* (001) tetragonal Mn2Fe4Ga2H surface (space group P4/mmm, tetragonal): RPBE RPBE adsorption energy of O -0.65 eV, RPBE adsorption energy of CO -1.28 eV, RPBE ΔΔE_ads (O − CO) 0.63 eV
* (20-1) monoclinic Nb2PtTe6 surface (space group C2/m, monoclinic): RPBE RPBE adsorption energy of O 1.625 eV, RPBE adsorption energy of OOH 4.38 eV, RPBE ΔΔE_ads (O − OOH) -2.76 eV
* (110) cubic MgRh2Ge surface (space group Fm-3m, cubic): RPBE RPBE adsorption energy of O 0.62 eV, RPBE adsorption energy of N 0.73 eV, nitrogen adsorption energy minus oxygen adsorption energy calculated with the RPBE functional 0.114 eV
* La2Rh3Si5 (space group Ibam), (010) surface, slab: large: RPBE RPBE adsorption energy of O -1.23 eV
* (100) tetragonal Zr4MnCu surface (space group I422, tetragonal), slab: large: RPBE RPBE adsorption energy of O -2.937 eV
* Rh2BiSb (space group P-6m2), (10-10) surface: RPBE RPBE adsorption energy of O 1.75 eV
* (0001) hexagonal YNi6Ge4 surface (space group P-6m2, hexagonal), slab: large: RPBE RPBE adsorption energy of O -0.80 eV
* hexagonal NbAs (niobium arsenide) (space group P-6m2, hexagonal), (10-10) surface plane, slab: large: RPBE RPBE adsorption energy of O -2.231 eV